[DD-PBE0] an interstitial N2 molecule in amorphous Ga-Zn oxide (Ga:Zn = 1:1), at a site beside a void where it rests at charge 0 as an N2 molecule, with N bonded to no metal, and N bonded to Zn at 2.29 Å, Fermi level at the conduction band minimum, against N2 gas (remark: a learned potential made the glass; not checked against measurements; without dispersion; one site in one model): formation energy in charge state 0 = 1.70 eV
[RPBE ΔSCF on r2SCAN+rVV10 geometries] uncovered (100) face of copper, O atom (bonded to 4 Cu of the surface) of reacted O3 (split into O (on Cu) and O2 (on Cu)), surface coverage 0.99 nm⁻² (remark: not checked against measurements; other products may be lower): O 1s core-electron binding energy shift (ΔCEBE) from O-bound O in O3 vapor, vacuum-referenced by adding the adsorbate-free surface's work function = -8.09 eV
[RPBE//rev-vdW-DF2] CH3C(C)CH* fragmentation step giving CH3CC* + CH* on a CoAl(110) slab with an Al/Co mixed termination (remark: not checked against measurements): surface reaction energy ΔE, each adsorbate in its own cell = -0.56 eV
[vdW-DF2] NH adsorbate on a clean RuAl(110) substrate, molecular adsorption, coverage 1.00 nm⁻² (remark: the same calculation in r2SCAN+rVV10 missed its lab check): adsorption energy (negative if bound) = -4.59 eV
[PBE0-D3(BJ)//ωB97X-D3(BJ)] the gas-phase dissociative electron attachment e⁻ + SbO2Br → SbO2 + Br⁻ (remark: not checked against measurements): 0 K thermochemical threshold energy = -1.24 eV
[r2SCAN with HSE06 band edges] GaInZnO4 (space group R3m), Bi_Ga defect: ZPL (h⁺ capture at q = 0) = 1.52 eV, E_rel (h⁺ capture at q = 0) = 0.74 eV, mean phonon energy Eph for capture of a hole by the 0 charge state = 62 meV, lower limit of the Huang-Rhys parameter for hole capture at q = 0 = 11.9, classical energy barrier for hole capture by multiphonon emission at charge 0 = 0.20 eV, PL FWHM (300 K, hole capture, initial charge 0) = 0.55 eV
[r2SCAN+rVV10] Hf(NEtMe)4 adsorbed on bare Pt(111), molecular adsorption, coverage 0.60 nm⁻²: Bader net charge on the adsorbed molecule or its fragments = 0.73 e, change in work function on adsorption (ΔΦ) = -1.49 eV
[harmonic transition-state theory on RPBE//rev-vdW-DF2] the reaction Ta(NH2)Cl4* → Ta(NH2)Cl3* + Cl* on N-terminated ε-TaN(10-11) (remark: a bond is so stretched that an adsorbate may be little more than its pieces): 200 °C forward rate constant, log10(k/s⁻¹) = 11.8, 300 °C forward rate constant, log10(k/s⁻¹) = 12.0, 400 °C forward rate constant, log10(k/s⁻¹) = 12.1
[a collision-limit estimate on r2SCAN-D4//PBE0-D3(BJ)] gas-phase reaction WCl4(NH2)2 → WCl3(NH2)2 + Cl (remark: not checked against measurements): upper-limit estimate of log10(k∞ / s⁻¹) at T = 200 °C = -8.1, upper-limit estimate of log10(k∞ / s⁻¹) at T = 300 °C = -3.6, upper-limit estimate of log10(k∞ / s⁻¹) at T = 400 °C = -0.4
[RPBE + harmonic transition-state theory on rescaled r2SCAN geometries and vibrations] Pd2Si (space group P-62m), N_i migration, along the fastest direction [001], p(N2) = 1 bar, assuming a dilute solution and no compound formation (remark: not checked against measurements; one saddle of the network is mostly a move of host atoms, with an assumed prefactor): base-10 logarithm of the permeability in atoms per meter per second at 100 °C = -26.6, base-10 logarithm of the permeability in atoms per meter per second at 400 °C = -6.9, base-10 logarithm of the permeability in atoms per meter per second at 800 °C = 2.3
[scalar-relativistic PBE0] isolated neutral Te–Cs atom pair, lowest state found, impact parameter b = 0, vs. Ecm (remark: not checked against measurements): closest-approach distance at 1 eV = 2.357 angstrom, closest-approach distance at 3 eV = 2.224 angstrom, closest-approach distance at 10 eV = 1.974 angstrom, closest-approach distance at 30 eV = 1.676 angstrom, closest-approach distance at 100 eV = 1.329 angstrom, closest-approach distance at 300 eV = 1.030 angstrom
[PBEsol on HSE06 geometries] anatase TiO2, Cu_Ti defect, charge 0, spin 3/2, about C2v symmetry, nucleus: Ti with 6 O at 1.88 to 1.98 Å, 3.75 Å from the atom with the most spin, mean of 2 alike (remark: hardly checked against measurements for such a metal; a lower, rearranged state exists): ⁴⁷Ti Fermi contact term a_iso = -1.09 MHz, dipolar hyperfine constant T for ⁴⁷Ti (A∥ = a_iso + 2T) = -0.45 MHz
[PBE0-D3(BJ)//ωB97X-D3(BJ)] gas-phase bond fission of ClO2F yielding ClO2 + F (remark: not checked against measurements): bond dissociation energy D_0 = 2.06 eV
[rev-vdW-DF2] solid Ga3(NMe2)3H6, P21/c molecular crystal with 4 formula units in the primitive unit cell (remark: this method missed its lab check on differences between like compounds; melting and decomposition are ignored; this method overstates metal-organics' vapor pressures, on average over tenfold; this functional's sublimation energies depend on the pseudopotentials): decadic logarithm of the saturation pressure p_sat in Pa at 25 °C = -0.5, decadic logarithm of the saturation pressure p_sat in Pa at 75 °C = 1.7, decadic logarithm of the saturation pressure p_sat in Pa at 125 °C = 3.3, sublimation temperature at 1 Torr vapor pressure = 360 K
[HSE06 (partly with r2SCAN force constants) + T-matrix and Boltzmann transport] w-AlN, Y_Al defect, neutral, defect concentration 1 × 10²⁰ cm⁻³ (remark: the same calculation in r2SCAN missed its lab check): mean inverse phonon lifetime at 2 THz from defect-induced force-constant changes alone = 0.79 ns⁻¹, mean inverse phonon lifetime at 3 THz from defect-induced force-constant changes alone = 5.2 ns⁻¹, mean inverse phonon lifetime at 4 THz from defect-induced force-constant changes alone = 27 ns⁻¹, mean inverse phonon lifetime at 6 THz from defect-induced force-constant changes alone = 200 ns⁻¹, mean inverse phonon lifetime at 8 THz from defect-induced force-constant changes alone = 86 ns⁻¹, mean inverse phonon lifetime at 12 THz from defect-induced force-constant changes alone = 27 ns⁻¹
[optB86b-vdW] antiparallel bilayer of MoSe2 on WSe2 midway between AbA BaB and AbA CbC stacking, stacking order: bottom → top, anions: uppercase, in-plane lattices: strained to match (remark: not checked against measurements): potential step (top vacuum minus bottom vacuum) = -34.7 mV
[transition-state theory on ωB97M-V//r2SCAN+rVV10] amorphous HfO2 surface bearing 6.7 OH groups per nm², reaction C5H13O2Si* + H* → C3H8 + C2H6O2Si* at a full inhibitor layer of trimethoxy(propyl)silane (bound by Si(nPr)(OMe)3 + H* → SiC5H13O2* + CH4O; 2.5 per nm²), in-plane cell area 1.19 nm² (remark: r2SCAN+rVV10 missed its lab check on layers' densities and losses; one patch of a glass that a learned potential made; the loss may only thin the layer; with estimated vibrations): log10 of the site-normalised net rate (s⁻¹) at 150 °C, parallel reactions not considered = -13.5, log10 of the site-normalised net rate (s⁻¹) at 250 °C, parallel reactions not considered = -8.2, log10 of the site-normalised net rate (s⁻¹) at 350 °C, parallel reactions not considered = -4.5, log10 of the site-normalised net rate (s⁻¹) at 450 °C, parallel reactions not considered = -1.9
[a mean-field microkinetic model on rev-vdW-DF2 (worse than guessing on published processes)] NiSi on Ni/Si-terminated NiSi(111) (thermal ALD, pulse order: Ni(Me-amd)2, SiH3CH3), doses: 10 Pa for 2 s then 100 Pa for 10 s, with 5 s purges, Me-amd: N,N'-dimethylacetamidinate (remark: this model missed its lab check; growth from the precursor alone may be false; the precursor already loosens a ligand as it lands; the model has no sink for the precursor's carbon, so any that stays limits growth; by-products leave only because the model's crowding weakens their binding; unlimited, CVD-like growth from an endless supply of gas, off the film's composition, with solid C favoured): net Ni growth per cycle at 200 °C = 3.6 atoms/nm², net Si growth per cycle at 200 °C = 0.00 atoms/nm², net Ni growth per cycle at 300 °C = 270 atoms/nm², net Si growth per cycle at 300 °C = 2.4 atoms/nm²
[transition-state theory on HSE06-D3(BJ)//r2SCAN+rVV10] amorphous SiO2 surface bearing 4.1 OH groups per nm², reaction OH* + triazole → C2H2N3* + H2O (triazole = 1,2,4-triazole), 1.45 nm² surface unit cell, gas-phase pressure of 10 Pa (remark: not checked against measurements; one patch of a glass that a learned potential made; the slab has a lower form): activation energy from the local Arrhenius slope for gaseous product desorption at 250 °C = 0.63 eV, log10 of the desorption rate constant of the gaseous product in s⁻¹ at 250 °C = 9.2
[GGA-PBEsol] Mg-substituted polar orthorhombic HfO2 with Mg on 3.12% of cation sites and 1.56% of the O sites vacant to compensate it, coherently strained (111) film, -1% biaxial, disorder represented by one Hf31MgO63 quasirandom cell, single ferroelectric domain, 1-axis long, 3-axis parallel to the fluorite-referenced polarization (remark: not checked against measurements): piezoelectric modulus d33,f of a laterally clamped film along the surface normal = -2.06 pm/V
[r²SCAN] amorphous In-Ga-Zn oxide (In:Ga:Zn = 5:1:6), O atom (bonded to 2 In and 2 Zn; 3.88 Å from the defect) at an O vacancy (charge 0; the missing O was bonded to 2 In and 2 Zn; nearest metals Zn at 2.1 Å, In at 2.3 Å, Zn at 2.3 Å, In at 2.5 Å and Zn at 2.9 Å) (remark: such values missed their lab check; a learned potential made the glass; it may ionize in a larger cell): ¹⁷O C_Q = 2.88 MHz, asymmetry parameter η of the electric field gradient tensor = 0.88
[a mean-field microkinetic model on r2SCAN+rVV10//rev-vdW-DF2 (worse than guessing on published processes)] thermal ALD of NbSi2 on Si-terminated NbSi2(10-12) from Nb(N(CH3)2)5, then SiH4, then H2, doses: 10 Pa for 2 s then 100 Pa for 10 s then 100 Pa for 10 s, with 5 s purges (remark: this model missed its lab check; growth from the precursor alone may be false; the model has no sink for the precursor's carbon, so any that stays limits growth; saturation is unsure, as dense layers rebuild the surface; self-limited growth, with solid SiC favoured): net Nb growth per cycle at 400 °C = 0.60 atoms/nm², net Si growth per cycle at 400 °C = 1.2 atoms/nm²
[HSE06-D3(BJ)//r2SCAN+rVV10] amorphous Ta2O5 surface bearing 4.7 OH groups per nm², reaction O-H* + MoCl5 → O-MoCl4* + HCl at a full inhibitor layer of (dimethylamino)trimethylsilane (bound by SiMe3(NMe2) + H* → SiC3H9* + C2H7N; 3.9 per nm²), less one molecule per cell,, in-plane cell area 1.27 nm² (remark: not checked against measurements; from a constrained structure, not a true saddle; one patch of a glass that a learned potential made; the slab has a lower form; the true top may be higher): apparent barrier (transition state vs. separated reactants) = 0.72 eV, energy barrier with respect to the adsorbed state = 1.40 eV, shift of the transition-state energy by the inhibitor, inhibited less uninhibited surface, each at its best site = 3.17 eV
[ωB97M-V/C-PCM//B3LYP-D4] the aqueous cleavage of the Ge-Si bond of GeF3-SiH3 (a cluster model of SiGe) by water, 3 further explicit waters, in pure water, associative path (remark: this method missed its lab check; no saddle was found, so a constrained structure stands in for it): ΔG‡(TS1) vs. separated reactants (Ge–O formation, 25 °C) = 15.9 kJ mol⁻¹